DFT results

Formula	Case	Functional	Remark	Result
bare Ru(0001) compared with β-Si$_{3}$N$_{4}$(0001) terminated by 6.0 OH and 6.0 NH groups per nm²	initial uptake of bis(ethylcyclopentadienyl)ruthenium after the inhibitor aniline (100 Pa; a layer with a one-molecule gap in each cell wherever it stays), at 10 Pa precursor	transition-state theory on rev-vdW-DF2//r2SCAN+rVV10 (no better than guessing on published processes)	this method missed its lab check on sticking probabilities; first steps on ideal surfaces, not a film's selectivity; the slab has a lower form; this approach missed its lab check on selectivity; uptake on Ru(0001) may be too high	log10 of the uptake rate on Ru(0001) over that on hydroxylated Si3N4 (150 °C) 22.0; log10 of the uptake rate on Ru(0001) over that on hydroxylated Si3N4 (250 °C) 17.6; log10 of the uptake rate on Ru(0001) over that on hydroxylated Si3N4 (350 °C) 14.6
low quartz (SiO$_{2}$)	($\mathrm{N_{O}}$ + $\mathrm{N_{O}}$) complex, charge +1, spin 1/2, about C1 symmetry, nucleus: N with 1 N at 1.38 Å and 2 Si at 1.81 to 1.87 Å, part of the defect and with the most spin	DD-PBE0 on HSE06 geometries	-	isotropic ¹⁴N hyperfine coupling a 28.1 MHz; axial ¹⁴N hyperfine coupling b (A∥ = a + 2b) 25.6 MHz; quadrupole coupling eQVzz/h of ¹⁴N 3.88 MHz; net spin on the atom (in its Voronoi cell) 0.469 electrons